Ni on Si's site near the interface of pseudomorphic Si0.75Ge0.25 on Si(001), depth 1.9 Å in Si (interface 1), site coordinated by 4 Si by hybrid DFT (HSE06) (remark: one site in one model; this method missed its lab check) → 61Ni isotropic hyperfine interaction at the main spin-bearing atom, charge state +1 18.2 MHz